First-principles data

orthorhombic NdCoO3, calculated at 300 K / r²SCAN+U / lattice thermal conductivity κ_L of an individual 100 nm crystallite along the a axis: 4.2 W/m-K / b-axis κ_ph within one 100 nm crystallite: 3.7 W/m-K / intragranular κ_lat along the c axis (grain size 100 nm): 4.2 W/m-K
MgFeF6 (P-1), at 300 K / r²SCAN+U / lattice thermal conductivity κ_L of an individual 100 nm crystallite along the a axis: 3.8 W/m-K / b-axis κ_ph within one 100 nm crystallite: 3.2 W/m-K / intragranular κ_lat along the c axis (grain size 100 nm): 4.5 W/m-K
KGd2CuS4 (Cmcm), at 600 K / r²SCAN / lattice thermal conductivity κ_L of an individual 100 nm crystallite along the a axis: 1.7 W/m-K / b-axis κ_ph within one 100 nm crystallite: 0.77 W/m-K / intragranular κ_lat along the c axis (grain size 100 nm): 0.92 W/m-K
Ge3 S4 Sn1 (Pm, no. 6), calculated at 300 K / r²SCAN+rVV10 / lattice thermal conductivity κ_L of an individual 100 nm crystallite along the a axis: 1.7 W/m-K / b-axis κ_ph within one 100 nm crystallite: 5.5 W/m-K / intragranular κ_lat along the c axis (grain size 100 nm): 0.83 W/m-K
LiNbO3-type MnTiO3, calculated at 300 K / r²SCAN+U / lattice thermal conductivity κ_L of an individual 100 nm crystallite along the a axis: 5.1 W/m-K / b-axis κ_ph within one 100 nm crystallite: 5.1 W/m-K / intragranular κ_lat along the c axis (grain size 100 nm): 4.9 W/m-K
Ca1 Sc2 Se4 (P2/m, no. 10), calculated at 600 K / r²SCAN+rVV10 / lattice thermal conductivity κ_L of an individual 100 nm crystallite along the a axis: 2.6 W/m-K / b-axis κ_ph within one 100 nm crystallite: 3.2 W/m-K / intragranular κ_lat along the c axis (grain size 100 nm): 1.6 W/m-K
SrIn2N2 (P63/mmc), at 600 K / r²SCAN / lattice thermal conductivity κ_L of an individual 100 nm crystallite along the a axis: 5.4 W/m-K / b-axis κ_ph within one 100 nm crystallite: 5.4 W/m-K / intragranular κ_lat along the c axis (grain size 100 nm): 3.2 W/m-K
Cu2 O3 (R-3c, no. 167), calculated at 600 K / r²SCAN / lattice thermal conductivity κ_L of an individual 100 nm crystallite along the a axis: 8.0 W/m-K / b-axis κ_ph within one 100 nm crystallite: 8.0 W/m-K / intragranular κ_lat along the c axis (grain size 100 nm): 8.7 W/m-K